Computed values

Task: estimate the r2SCAN meta-GGA result for La2ScPd4Si3 in P-4m2.
Answer: electrons per atom (filled shells, La 5d) 2.2, band centre from the Fermi level (filled shells, La 5d) -2.40 eV, electrons per atom (filled shells, La 4f) 0.2, band centre from the Fermi level (filled shells, La 4f) -2.07 eV, electrons per atom (filled shells, Sc 3d) 1.8 and band centre from the Fermi level (filled shells, Sc 3d) -2.33 eV

Task: estimate the r2SCAN meta-GGA result for V6RhGe in Pm-3, #200.
Answer: electrons per atom (filled shells, Ge 4p) 3.2 and band centre from the Fermi level (filled shells, Ge 4p) -4.04 eV

Q: What does r²SCAN+U give for Mn5V4O12 in C2/c?
A: The electrons per atom (filled shells, Mn 3d) is 5.1, the band centre from the valence band top (filled shells, Mn 3d) is -3.57 eV, the electrons per atom (filled shells, V 3d) is 3.1, the band centre from the valence band top (filled shells, V 3d) is -2.42 eV, the electrons per atom (filled shells, O 2p) is 5.1 and the band centre from the valence band top (filled shells, O 2p) is -4.59 eV.

Task: estimate the r²SCAN+rVV10 result for VS2I2 in P-1, #2.
Answer: electrons per atom (filled shells, V 3d) 3.8, band centre from the valence band top (filled shells, V 3d) -1.75 eV, electrons per atom (filled shells, S 3p) 4.2, electrons per atom (filled shells, I 5p) 5.2 and band centre from the valence band top (filled shells, I 5p) -1.97 eV

Task: estimate the r2SCAN meta-GGA result for TiNiSb in F-43m.
Answer: electrons per atom (filled shells, Sb 5p) 3.9 and band centre from the Fermi level (filled shells, Sb 5p) -4.66 eV

Q: What does r2SCAN meta-GGA give for PtAu6In in Amm2, #38?
A: The electrons per atom (filled shells, In 5p) is 2.4 and the band centre from the Fermi level (filled shells, In 5p) is -4.48 eV.

Task: estimate the r²SCAN+U result for Zn2CrWO6 in P21/c, #14.
Answer: electrons per atom (filled shells, Zn 3d) 9.9, band centre from the valence band top (filled shells, Zn 3d) -6.18 eV, electrons per atom (filled shells, Cr 3d) 4.1, band centre from the valence band top (filled shells, Cr 3d) -3.14 eV, electrons per atom (filled shells, W 5d) 3.3 and band centre from the valence band top (filled shells, W 5d) -5.21 eV

Q: What does r²SCAN+U+rVV10 give for MnTeF2 in R-3m, #166?
A: The electrons per atom (filled shells, Mn 3d) is 5.1, the band centre from the Fermi level (filled shells, Mn 3d) is -3.31 eV, the electrons per atom (filled shells, Te 5s) is 2.0, the band centre from the Fermi level (filled shells, Te 5s) is -10.80 eV, the electrons per atom (filled shells, Te 5p) is 3.9 and the band centre from the Fermi level (filled shells, Te 5p) is -2.19 eV.

Task: estimate the r2SCAN meta-GGA result for Zr2Ru5ZnSi2 in P4/mbm, #127.
Answer: electrons per atom (filled shells, Zr 4d) 2.9, band centre from the Fermi level (filled shells, Zr 4d) -2.57 eV, electrons per atom (filled shells, Ru 4d) 7.5, band centre from the Fermi level (filled shells, Ru 4d) -2.46 eV, electrons per atom (filled shells, Zn 3d) 9.9 and band centre from the Fermi level (filled shells, Zn 3d) -6.72 eV

Task: estimate the r2SCAN meta-GGA result for Hf3NbRh2 in P4/mmm, #123.
Answer: electrons per atom (filled shells, Hf 5d) 2.9, band centre from the Fermi level (filled shells, Hf 5d) -2.53 eV, electrons per atom (filled shells, Nb 4d) 4.4, band centre from the Fermi level (filled shells, Nb 4d) -1.60 eV, electrons per atom (filled shells, Rh 4d) 8.3 and band centre from the Fermi level (filled shells, Rh 4d) -3.30 eV

Q: What does r2SCAN meta-GGA give for LaAgO2 in P63/mmc, #194?
A: The electrons per atom (filled shells, Ag 4d) is 9.7, the band centre from the valence band top (filled shells, Ag 4d) is -2.36 eV, the electrons per atom (filled shells, La 5d) is 1.2, the band centre from the valence band top (filled shells, La 5d) is -2.13 eV, the electrons per atom (filled shells, La 4f) is 0.2 and the band centre from the valence band top (filled shells, La 4f) is -1.07 eV.

Q: What does r2SCAN meta-GGA give for Y3Pd12Sn in P4/mmm, #123?
A: The electrons per atom (filled shells, Y 4d) is 2.0, the band centre from the Fermi level (filled shells, Y 4d) is -2.74 eV, the electrons per atom (filled shells, Pd 4d) is 9.4, the band centre from the Fermi level (filled shells, Pd 4d) is -2.59 eV, the electrons per atom (filled shells, Sn 5s) is 1.4 and the band centre from the Fermi level (filled shells, Sn 5s) is -7.49 eV.

Q: What does r2SCAN meta-GGA give for Rh2SiSb in Pmc21, #26?
A: The electrons per atom (filled shells, Sb 5p) is 3.1 and the band centre from the Fermi level (filled shells, Sb 5p) is -4.29 eV.

Task: estimate the r2SCAN meta-GGA result for Cu5Au5Al2 in C2/m, #12.
Answer: electrons per atom (filled shells, Cu 3d) 9.8, band centre from the Fermi level (filled shells, Cu 3d) -2.95 eV, electrons per atom (filled shells, Au 5d) 9.7, band centre from the Fermi level (filled shells, Au 5d) -5.26 eV, electrons per atom (filled shells, Al 3p) 2.6 and band centre from the Fermi level (filled shells, Al 3p) -4.48 eV

Q: What does r2SCAN meta-GGA give for Ti2WFe5B2 in P4/mbm, #127?
A: The electrons per atom (filled shells, Ti 3d) is 2.8, the band centre from the Fermi level (filled shells, Ti 3d) is -2.48 eV, the electrons per atom (filled shells, W 5d) is 4.9, the band centre from the Fermi level (filled shells, W 5d) is -3.79 eV, the electrons per atom (filled shells, Fe 3d) is 6.9 and the band centre from the Fermi level (filled shells, Fe 3d) is -2.32 eV.

Task: estimate the r²SCAN+rVV10 result for Y4IrTe2S in P2/m.
Answer: electrons per atom (filled shells, Y 4d) 2.0, band centre from the Fermi level (filled shells, Y 4d) -3.03 eV, electrons per atom (filled shells, Ir 5d) 8.1, band centre from the Fermi level (filled shells, Ir 5d) -2.65 eV, electrons per atom (filled shells, Te 5s) 1.7 and band centre from the Fermi level (filled shells, Te 5s) -12.14 eV